K₃ScH₆ [C2/m] by PET-MAD-S 1.6 (machine-learned potential) -> formation energy per atom -0.35 eV atom⁻¹
PtPd₂In [P4/mmm] by DFT-PBEsol -> formation energy per atom -0.42 eV atom⁻¹
NaLi₂Ba₃SbBi₂ [Amm2] by DFT-PBEsol -> formation energy per atom -0.84 eV atom⁻¹
TaNb5B8 [C2] by r2SCAN+rVV10 (remark: doubtful: it includes the strain energy of another functional's geometry) -> formation energy per atom -0.86 eV atom⁻¹
Y₂GeSb [Cmcm] by DFT (LDA) (remark: doubtful: it includes the strain energy of another functional's geometry) -> formation energy per atom -1.03 eV atom⁻¹
HfSnS₂ [R3̄m] by DFT-PBEsol -> formation energy per atom -1.15 eV atom⁻¹
ScCrAs₂ [R3̄m] by hybrid DFT (HSE06) (remark: doubtful: it includes the strain energy of another functional's geometry) -> formation energy per atom -0.95 eV atom⁻¹
WMoS₂Te₂ [Pm], atomically thin sheet, 1 monolayer by PET-OMat-S+D3(BJ) (machine-learned potential) -> formation energy per atom -0.41 eV atom⁻¹
BaSb2O4 [C2/m] by MACE-MPA-0+D3(BJ) (machine-learned potential) -> formation energy per atom -2.04 eV atom⁻¹
HfZrIBr₃Cl₂ [P1] by DFT (LDA) (remark: doubtful: it includes the strain energy of another functional's geometry) -> formation energy per atom -1.82 eV atom⁻¹
WRhPt [I4mm] by vdW-DF2 (remark: doubtful: it includes the strain energy of another functional's geometry) -> formation energy per atom -0.10 eV atom⁻¹
Hf₃NbC₂Si₂ [P3m1] by PET-OMat-S (machine-learned potential) -> formation energy per atom -0.76 eV atom⁻¹
Zr₃TiCo₄Ge₄ [Pm] by DFT (r2SCAN) -> formation energy per atom -0.65 eV atom⁻¹
InAl₃P₃Sb [R3m] by PET-OMAD-S (machine-learned potential) -> formation energy per atom -0.31 eV atom⁻¹
Sr₄Zn₂N₂AsP [Pm] by PET-OMAD-S (machine-learned potential) -> formation energy per atom -0.87 eV atom⁻¹
CsYbI3 [Pnma] by BEEF-vdW (remark: doubtful: it includes the strain energy of another functional's geometry) -> formation energy per atom -1.84 eV atom⁻¹
AlGa₃As₃Sb [Cm] by DFT (r2SCAN) -> formation energy per atom -0.40 eV atom⁻¹
Na₄La₂TcReN₈ [C2] by rVV10 (remark: doubtful: it includes the strain energy of another functional's geometry) -> formation energy per atom -0.62 eV atom⁻¹
WMoO6 [Pm] by hybrid DFT (HSE06) (remark: doubtful: it includes the strain energy of another functional's geometry) -> formation energy per atom -1.95 eV atom⁻¹
Mg2MnBr6 [P-31m] by rVV10 -> formation energy per atom -1.52 eV atom⁻¹
TaSiGe [P3₁12] by PET-OMat-S (machine-learned potential) -> formation energy per atom -0.32 eV atom⁻¹
HfTi3Pt18In2 [I4mm] by DFT (r2SCAN) -> formation energy per atom -0.84 eV atom⁻¹
BaCa₃La₂N₄ [Pm] by vdW-DF2 -> formation energy per atom -1.08 eV atom⁻¹
potassium hexafluoroplatinate(V) (KPtF₆) [R3̄m] by r2SCAN+D3(BJ)+SOC -> formation energy per atom -1.96 eV atom⁻¹